Computed values

tetragonal VTiN (P4/nmm, tetragonal), (100) face, slab thickness = 6.0 Å by SevenNet-l3i5 (machine-learned potential) -> surface energy 2.53 J/m²
monoclinic Pt₂GeSi₂ (P2₁/m, monoclinic), (010) face, slab thickness = 3.6 Å by HSEsol+SOC (remark: doubtful: it includes the strain energy of another functional's geometry) -> surface energy 1.23 J/m²
ZrInAl2 (I-4m2), (100) surface, 6.0 Å film by DFT-PBEsol -> surface energy 1.71 J/m²
tetragonal Zn₂Ni₃W (P4/mmm, tetragonal), (101) face, slab thickness = 10.3 Å by DFT-r2SCAN -> surface energy 2.41 J/m²